First-principles data

At the LDA level, tetragonal Ru₈V in I4/mmm, No. 139 shows a computed band-gap energy of 0.00 eV.

According to HISS, the (110) surface of AuO in P21/c (7.8 Å film) has a computed band-gap energy of 0.98 eV.

According to LDA, rhombohedral BiPt₄Sb₃As₄ in R3, No. 146 has a computed band-gap energy of 0.00 eV.

According to HSE06, monoclinic ScY₄SiTe₅ in C2/m, No. 12 has a computed band-gap energy of 0.00 eV.

At the PBEsol level, the monoclinic IrCuS₂(100) surface in P2₁/m, No. 11 (film thickness 11.8 Å) shows a computed band-gap energy of 0.70 eV.

According to HSE12s, monoclinic Sn₄CuPd₂ in C2/m, No. 12 has a computed band-gap energy of 0.00 eV.

According to AM05, tetragonal Zr₂Ti₅HfO₂ in I4/mmm, No. 139 has a computed band-gap energy of 0.00 eV.

According to r2SCAN, cubic AlWTaTi in F4̄3m, No. 216 has a computed band-gap energy of 0.00 eV.

At the HSE06 level, hexagonal Ga₃FeLa₃Ge₂ in P6̄2m, No. 189 shows a computed band-gap energy of 0.00 eV.

At the HSE06 level, a (110) film of Ti3V (about 11 Å thick, with Ta for the outermost Ti) shows a computed band-gap energy of 0.00 eV.

At the r²SCAN+D3(BJ) level, AlIn5Ga2Te2Se6 in Pm shows a computed band-gap energy of 0.56 eV.

At the LDA level, the (101) surface of KRh2P2 in I4/mmm (3.7 Å film) shows a computed band-gap energy of 0.00 eV.